Computed values

optB88-vdW gives a (010)-oriented IrNiSi2 surface (#31) (10.5 Å film) a work function φ of 5.18 eV.
GGA-PBE gives a (100)-oriented LaCu2Sn2 surface (#129) (4.5 Å film) an avg. NN distance r_NN of 2.725 Å, a height difference between the highest and lowest nuclei in the film of 3.135 Å and a minimum nearest-neighbour distance of 2.651 Å.
GGA-PBEsol gives a (0001)-oriented D019 YAl3 surface (9.1 Å film) a work function φ of 3.88 eV.
PET-OMAD-S (machine-learned potential) predicts that Mg4TeSSe2 (#10) has an enthalpy of mixing ΔH_mix from the R-3m end members Mg2SSe and Mg2TeSe of 36.76 meV atom⁻¹.
GGA-PBEsol gives a (110)-oriented NiCu2Al surface (#216) (8.1 Å film) a computed energy band gap of 0.00 eV.
WC gives a (001)-oriented α-ZrSi surface (#62) (10.6 Å film) a work function φ of 3.89 eV.
DFT-LDA gives the (110) surface plane of monteponite (CdO) (10.1 Å film) a surface formation energy of 1.78 J/m2. When CdO (Fm-3m) is measured, the mean surface energy is 0.5 J/m² (rough surface enthalpy from heat of dissolution of powder, heat of solution calorimetry).
GGA-PBE predicts that a (11-20)-oriented GaAl4P5 surface (#160) (5.8 Å film) has an avg. NN distance r_NN of 2.354 Å, a height difference between the highest and lowest nuclei in the film of 4.311 Å and a minimum nearest-neighbour distance of 2.332 Å.
r2SCAN+rVV10 gives the point defect In_W (site 2 of 2) in WTeS (#12) (25% In) a computed E_gap (HOMO-LUMO) of 0.000 eV.
PBE+D3(BJ) predicts that CuPt-ordered In2AsSb (remark: doubtful) has a density of states within about 0.2 eV of the Fermi energy of 0.024 states/eV per atom.
GGA-PBEsol predicts that TiNi3Al2 (#164) has a ΔE_f of -0.65 eV/atom.
GGA-PBEsol predicts that Fe3Co (#65) has a magnetic moment per atom of 2.29 μB per atom. Experimentally, Fe3Co (phase not stated) has a saturation moment per atom of 2.5 μB (approximate peak value of Fe-Co alloys near this composition).
GGA-PBE predicts that a (010)-oriented TaNb surface (#67) (9.4 Å film) has a surface formation energy of 2.23 J/m2.
DFT-LDA gives the point defect Va_Ge^{×} (site 4 of 4) in SnGe4SeTe4 (#8) (30-atom cell, from the pure elements) a defect formation enthalpy ΔH_f of 0.54 eV.
GGA-PBEsol predicts that Co2AgPd (#10) has a magnetic moment per atom of 0.95 μB per atom.
PBE+D3(BJ) predicts that AuCl (#141) has a cell parameter a of 6.816 Å, a cell parameter along the c axis of 8.512 Å, a crystal density of 7.807 g/cc, an avg. NN distance r_NN of 2.314 Å and a mean interatomic distance between chlorine and its 2 nearest neighbouring atoms of 2.314 Å. In experiments on AuCl (I41/amd), a = 6.743, c = 8.694 Å (tetragonal) and the density is 7.8 g/cm³ (293 K, pycnometry).